First-principles data

r2SCAN meta-GGA run on Gd2Ir3PtSi4 in P-4m2 finished: crystallographic density Dx = 11.97 g/cc, energy relative to competing phases = 36 meV/atom, cohesive energy = 6.49 eV/atom, density of states at the Fermi level = 0.41 per eV per atom
r2SCAN meta-GGA run on Li2LaBiI6 in P21/m finished: crystallographic density Dx = 4.71 g/cc, energy relative to competing phases = 69 meV/atom, cohesive energy = 2.96 eV/atom
r2SCAN+rVV10 run on V2RbNS2 in #123 finished: crystallographic density Dx = 4.07 g/cc, cohesive energy = 4.95 eV/atom, density of states at the Fermi level = 0.355 per eV per atom
r2SCAN+rVV10 run on BaSiOS2 in P21 finished: crystallographic density Dx = 3.41 g/cc, energy relative to competing phases = 84 meV/atom, cohesive energy = 5.38 eV/atom
r2SCAN+rVV10 run on lutetium oxide chloride (LuOCl) in #166 finished: crystallographic density Dx = 6.93 g/cc, energy relative to competing phases = -114 meV/atom, cohesive energy = 6.37 eV/atom
r2SCAN+rVV10 run on SrTl4Rb4O5 in #139 finished: crystallographic density Dx = 5.89 g/cc, energy relative to competing phases = 190 meV/atom, cohesive energy = 3.26 eV/atom
r2SCAN+U run on NaLi2MoF6 in R3 finished: crystallographic density Dx = 3.58 g/cc, energy relative to competing phases = 28 meV/atom
r2SCAN+rVV10 run on SnGeTe2 in #160 finished: crystallographic density Dx = 6.27 g/cc, energy relative to competing phases = 23 meV/atom, cohesive energy = 3.28 eV/atom
DFT (PBE) run on AgHgF8 in Imm2 finished: crystallographic density Dx = 3.99 g/cc, energy relative to competing phases = 13 meV/atom, cohesive energy = 2.03 eV/atom, density of states at the Fermi level = 1.24 per eV per atom
r2SCAN+rVV10 run on AuRbSe in #63 finished: crystallographic density Dx = 6.40 g/cc, energy relative to competing phases = -43 meV/atom, cohesive energy = 3.26 eV/atom
r2SCAN meta-GGA run on Bi2GaBaRb in #36 finished: crystallographic density Dx = 5.75 g/cc, energy relative to competing phases = 24 meV/atom, cohesive energy = 2.68 eV/atom, density of states at the Fermi level = 0.06 per eV per atom
r2SCAN meta-GGA run on strontium nitride chloride (Sr2NCl) in #166 finished: crystallographic density Dx = 4.05 g/cc, energy relative to competing phases = -95 meV/atom, cohesive energy = 4.10 eV/atom
r2SCAN meta-GGA run on sodium vanadium trioxide (NaVO3) in #63 finished: crystallographic density Dx = 2.77 g/cc, cohesive energy = 5.34 eV/atom [experiment: NaVO3 (β, metamunirite, Pnma): density = 2.92 g/cm³ (calculated from unit cell, X-ray)]
r2SCAN+rVV10 run on NaAlS2 in R-3m finished: crystallographic density Dx = 2.69 g/cc, energy relative to competing phases = 16 meV/atom, cohesive energy = 4.16 eV/atom
r2SCAN meta-GGA run on CrPdRbF6 in #74 finished: crystallographic density Dx = 4.20 g/cc, cohesive energy = 4.08 eV/atom
r2SCAN meta-GGA run on Ti3Cu in Pm-3m finished: crystallographic density Dx = 5.53 g/cc, cohesive energy = 4.45 eV/atom, density of states at the Fermi level = 1.318 per eV per atom
r2SCAN+D4 run on AlOBr in Pmmn finished: crystallographic density Dx = 4.12 g/cc, energy relative to competing phases = 53 meV/atom
r2SCAN meta-GGA run on NaOs2Cl6 in C2/m finished: crystallographic density Dx = 5.11 g/cc, energy relative to competing phases = 180 meV/atom, cohesive energy = 3.51 eV/atom
r2SCAN+U run on Fe3OHF5 in #1 finished: crystallographic density Dx = 4.04 g/cc, energy relative to competing phases = 50 meV/atom
r2SCAN+U run on MnSrSi2O6 in #44 finished: crystallographic density Dx = 5.28 g/cc, energy relative to competing phases = 300 meV/atom
r2SCAN+D4 run on AsHBr2 in #14 finished: crystallographic density Dx = 3.99 g/cc, energy relative to competing phases = 21 meV/atom
r2SCAN meta-GGA run on Mg2In in P-62m finished: crystallographic density Dx = 4.00 g/cc, energy relative to competing phases = -7 meV/atom, cohesive energy = 2.07 eV/atom, density of states at the Fermi level = 0.32 per eV per atom
r2SCAN meta-GGA run on GaCo3Mn4C in #129 finished: crystallographic density Dx = 7.49 g/cc, cohesive energy = 4.30 eV/atom, density of states at the Fermi level = 0.478 per eV per atom
r2SCAN+D4 run on SbAsCl5F3 in #2 finished: crystallographic density Dx = 2.93 g/cc, energy relative to competing phases = 41 meV/atom
DFT (PBE) run on TlCsSiO4 in #9 finished: crystallographic density Dx = 5.28 g/cc, energy relative to competing phases = 45 meV/atom, cohesive energy = 4.62 eV/atom
r2SCAN meta-GGA run on TcReRa2O6 in #225 finished: crystallographic density Dx = 10.14 g/cc, energy relative to competing phases = 49 meV/atom, cohesive energy = 5.63 eV/atom
r2SCAN+rVV10 run on Mn4SnTe2 in I4/mmm finished: crystallographic density Dx = 5.49 g/cc, cohesive energy = 3.47 eV/atom
r2SCAN+rVV10 run on RbOH·4H2O in #44 finished: crystallographic density Dx = 2.03 g/cc, energy relative to competing phases = 4 meV/atom, cohesive energy = 3.58 eV/atom
r2SCAN meta-GGA run on Ir7CoRe2 in #129 finished: crystallographic density Dx = 21.04 g/cc, cohesive energy = 7.06 eV/atom, density of states at the Fermi level = 0.84 per eV per atom
DFT (PBE) run on rubidium dititanate (Rb2Ti2O5) in #12 finished: crystallographic density Dx = 3.45 g/cc, energy relative to competing phases = 12 meV/atom, cohesive energy = 5.74 eV/atom
r2SCAN meta-GGA run on Cu2Mg2SmSb3 in #156 finished: crystallographic density Dx = 6.35 g/cc, density of states at the Fermi level = 0.14 per eV per atom
r2SCAN meta-GGA run on SOCl3 in #1 finished: crystallographic density Dx = 1.80 g/cc, energy relative to competing phases = 32 meV/atom, cohesive energy = 2.45 eV/atom